DFT results

With PBEsol ΔSCF on HSE06 geometries, we obtain for a Si atom (bonded to 4 O at 1.60 to 1.64 Å; 2.8 Å from the defect's centre; 3.6 Å into the amorphous SiO2 from the interface) at an O vacancy (charge 0; 2.9 Å into the amorphous SiO2 from the interface) in a stack of amorphous SiO2 on amorphous InGaZnO4 (model 2) (remark: atoms' shifts narrowly missed their lab check; one small model of the interface; includes a wider rearrangement of the stack; atoms move off their sites; the carrier is trapped on other atoms nearby; the frozen core made Si's shifts 12% too large in test molecules) a core-level Si 2p binding-energy shift (relative to the same atom without the defect) of -0.08 eV, an initial-state part of the Si 2p shift (relative to the same atom without the defect) of -0.06 eV and a final-state (screening) part of the Si 2p shift (relative to the same atom without the defect) of -0.02 eV. Calculations on a Si atom (bonded to 5 O at 1.66 to 1.80 Å; 2.6 Å from the defect's centre; 0.5 Å into the amorphous SiO2 from the interface) at an O vacancy (charge +2; 2.0 Å into the amorphous SiO2 from the interface) in a stack of m-HfO2(001) on a-SiO2 with PBEsol ΔSCF on HSE06 geometries (remark: atoms' shifts narrowly missed their lab check; one small model of the interface; atoms move off their sites; the frozen core made Si's shifts 12% too large in test molecules) yield a core-level Si 2p binding-energy shift (relative to the mean line inside the amorphous SiO2 without the defect) of -0.05 eV, an initial-state part of the Si 2p shift (relative to the mean line inside the amorphous SiO2 without the defect) of 0.64 eV and a final-state (screening) part of the Si 2p shift (relative to the mean line inside the amorphous SiO2 without the defect) of -0.69 eV. With r2SCAN ΔSCF on HSE06 geometries, we obtain for a Si atom (bonded to 1 H at 1.48 Å, 2 Si at 2.34 to 2.36 Å and 1 Ge at 2.39 Å; bonded to the added H; 1.5 Å into the Si0.75Ge0.25 from the Si0.75Ge0.25/SiO2 interface at the channel's upper face) at a Si vacancy with added 3 H (charge 0; spin moment 1 μB; 2.9 Å into the Si0.75Ge0.25 from the Si0.75Ge0.25/SiO2 interface at the channel's upper face) in a stack of HfO2/SiO2 on strained Si0.75Ge0.25(001) with the in-plane lattice constant of Si (remark: atoms' shifts narrowly missed their lab check; one small model of the interface; the alloy is an ordered stand-in; the mean of any spin-split line; the frozen core made Si's shifts 12% too large in test molecules) a core-level Si 2p binding-energy shift (relative to the mean line inside the Si0.75Ge0.25 without the defect) of -0.13 eV. Calculations on a Si atom (bonded to 1 H at 1.51 Å and 3 Si at 2.32 to 2.35 Å; bonded to the added H; 2.2 Å into the Si from the interface) at In on Si's site with added H (charge 0; 3.2 Å into the Si from the interface) in a stack of SiO2-on-silicon system with (001) substrate orientation with HSE06 ΔSCF (remark: atoms' shifts narrowly missed their lab check; one small model of the interface; the frozen core made Si's shifts 12% too large in test molecules) yield a core-level Si 2p binding-energy shift (relative to the same atom without the defect) of 0.38 eV. With HSE06 ΔSCF on r2SCAN geometries, we obtain for a complex of Al-site Si and Al-site Ca in wurtzite AlN (charge 0, atom: Si with 4 N at 1.71 to 1.79 Å, part of the defect) (remark: such values missed their lab check; the frozen core may make Si's shifts 10 to 20% too large) a core-level Si 2p binding-energy shift (relative to Si on Al's site at charge +1) of -0.68 eV. Calculations on a complex of Si-site vanadium and a C antisite on the Si site in 4H-SiC (#186) (4H polytype, charge +1, on the Si site with 4 C at 1.88 to 1.89 Å and the Si site with 4 C at 1.89 to 1.90 Å, atom: Si with 4 C at 1.87 to 1.92 Å, 3.0 Å from the defect) with PBEsol ΔSCF on r2SCAN geometries (remark: such values missed their lab check; the frozen core may make Si's shifts 10 to 20% too large) yield a core-level Si 2p binding-energy shift (relative to the same site in the perfect crystal) of 0.46 eV and a core-level Si 2p binding-energy shift (relative to the mean over Si's sites in the perfect crystal) of 0.44 eV. Calculations on a Si atom (bonded to 3 C at 1.94 to 1.96 Å; 0.0 Å from the defect's centre; 0.2 Å into the 4H-SiC from the interface) at a Si dangling bond (backed by three C) (charge -1; 0.2 Å into the 4H-SiC from the interface) in a stack of 4H-SiC(1-100)/SiO2 interface structure with HSE06 ΔSCF (remark: atoms' shifts narrowly missed their lab check; one small model of the interface; the frozen core made Si's shifts 12% too large in test molecules) yield a core-level Si 2p binding-energy shift (relative to the mean line inside the 4H-SiC without the defect) of -2.39 eV. Calculations on a Si atom (bonded to 4 N at 1.66 to 1.76 Å; 3.4 Å from the defect's centre; 3.3 Å into the amorphous Si3N4 from the interface at the N face (000-1) of Al0.25Ga0.75N) at an N vacancy (charge -1; 4.0 Å into the amorphous Si3N4 from the interface at the N face (000-1) of Al0.25Ga0.75N) in a stack of Al0.25Ga0.75N/Si3N4 heterostructure formed on the polar surfaces of Al0.25Ga0.75N with PBEsol ΔSCF on HSE06 geometries (remark: atoms' shifts narrowly missed their lab check; one small model of the interface; a bond of the stack has broken; the frozen core made Si's shifts 12% too large in test molecules) yield a core-level Si 2p binding-energy shift (relative to the mean line inside the amorphous Si3N4 without the defect) of -0.90 eV, an initial-state part of the Si 2p shift (relative to the mean line inside the amorphous Si3N4 without the defect) of -0.87 eV and a final-state (screening) part of the Si 2p shift (relative to the mean line inside the amorphous Si3N4 without the defect) of -0.03 eV.